Simulation summary

formula; symmetry; case; functional; calculated largest Eg near the Fermi energy [eV]; calculated energy gap between occupied and unoccupied states [eV]
tetragonal Mg5S4Se; #139; Ca at the Mg position (Ca_Mg) (next to 2 S and 4 Se), 1 out of 25; GW (G0W0 from r2SCAN); 4.169; 4.169